First-principles data

We ran r²SCAN on an O atom (bonded to 1 Ga and 2 Zn; 3.34 Å from the defect) at an O vacancy holding one H (charge -1; as H on metal; the missing O was bonded to 2 Ga and 1 Zn; nearest metals Ga at 1.2 Å, Ga at 1.7 Å, Zn at 2.7 Å, Ga at 3.5 Å and Zn at 3.6 Å) in amorphous Ga-Zn oxide (Ga:Zn = 1:1) (remark: such values missed their lab check; a learned potential made the glass; metals trap two of the electrons) and found that its NQCC C_Q for ¹⁷O is 4.66 MHz and its asymmetry ηQ of the quadrupole coupling tensor is 0.72.
We ran HSE06 on r2SCAN geometries on an O atom (bonded to 1 In, 2 Ga and 1 Zn at 1.87 to 2.31 Å) in a-In–Ga–Zn–O with cation ratio In:Ga:Zn = 2:3:1 (non-defective cell, melt-quench realization 5) (remark: such values missed their lab check; a learned potential made the glass) and found that its NQCC C_Q for ¹⁷O is 3.07 MHz.
When an O atom (bonded to 1 In and 3 Ga at 1.90 to 2.15 Å) in amorphous indium-gallium oxide (1:2 In:Ga) (non-defective cell, melt-quench realization 7) is calculated with r²SCAN (remark: such values missed their lab check; a learned potential made the glass; the sign means little, as η is near 1), the NQCC C_Q for ¹⁷O is -3.42 MHz and the asymmetry ηQ of the quadrupole coupling tensor is 0.97.
When an O atom (bonded to 2 In and 1 Ga; 2.96 Å from the defect) at interstitial H (charge -1; as a hydroxyl; nearest metals Zn at 2.5 Å, Zn at 2.6 Å, Zn at 2.6 Å, Zn at 2.6 Å and In at 2.7 Å) in a-In–Ga–Zn–O with cation ratio In:Ga:Zn = 1:1:2 is calculated with LAK on r2SCAN geometries (remark: such values missed their lab check; a learned potential made the glass; it may ionize in a larger cell; metals trap two of the electrons, and in HSE06 such forms are almost never as stable as charge +1; includes a lasting rearrangement of the glass), the NQCC C_Q for ¹⁷O is 4.48 MHz.